Calculations on the (011) surface of LiGaCl4 (P21/c) with r²SCAN yield a surface formation energy of 0.05 J/m2.
With r²SCAN, we obtain for the (10$\bar{1}$2) surface plane of trigonal Al$_3$Mn$_4$Ti$_2$ (P$\bar{3}$m1, trigonal) a surface formation energy of 1.90 J/m2.
Calculations on the (100) surface plane of tetragonal AlGaBeTe$_4$ (I$\bar{4}$, tetragonal) with r²SCAN yield a surface formation energy of 0.46 J/m2.
With r²SCAN, we obtain for the (001) surface plane of tetragonal AlHg$_2$CuS$_4$ (I$\bar{4}$2m, tetragonal) (remark: may be polar) a surface formation energy of 1.29 J/m2.
With r²SCAN, we obtain for the (210) surface plane of orthorhombic CoTaP (Pnma, orthorhombic) a surface formation energy of 1.96 J/m2.
With r2SCAN+rVV10, we obtain for the (111) surface plane of monoclinic Ba$_4$AsSBr$_2$ (P2/m, monoclinic) a surface formation energy of 0.44 J/m2.
Calculations on the (110) surface plane of tetragonal Ti$_3$Si (P4$_2$/n, tetragonal) with GGA-PBEsol yield a surface formation energy of 2.13 J/m2.
With r2SCAN+rVV10, we obtain for the (110) surface plane of orthorhombic Hf$_2$Sb$_3$Te (Pnnm, orthorhombic) a surface formation energy of 0.69 J/m2.
Calculations on the (021) surface plane of orthorhombic MnCu$_2$S$_3$ (Fdd2, orthorhombic) with r²SCAN yield a surface formation energy of 0.55 J/m2.
Calculations on the (0001) surface plane of hexagonal VNbGeC (P6$_3$mc, hexagonal) with r²SCAN yield a surface formation energy of 2.36 J/m2.
With r²SCAN, we obtain for the (210) surface of ScNbP (Pnma) a surface formation energy of 1.84 J/m2.
Calculations on the (001) surface plane of tetragonal Ta$_2$LaRbO$_7$ (P4/mmm, tetragonal) with r²SCAN yield a surface formation energy of 0.27 J/m2.
Calculations on the (111) surface plane of cubic AlMnAu$_2$ (Fm$\bar{3}$m, cubic) with r²SCAN (remark: perhaps lowered by a distortion) yield a surface formation energy of 1.17 J/m2.
Calculations on the (001) surface plane of low-temperature Al$_{11}$Mn$_4$ with r²SCAN yield a surface formation energy of 1.36 J/m2.
Calculations on the (100) surface plane of cubic PtSbSe (P2$_1$3, cubic) with r²SCAN yield a surface formation energy of 0.41 J/m2.
With r2SCAN+rVV10, we obtain for the (103) surface plane of tetragonal Bi$_3$PbIn$_4$ (I4/mcm, tetragonal) a surface formation energy of 0.50 J/m2.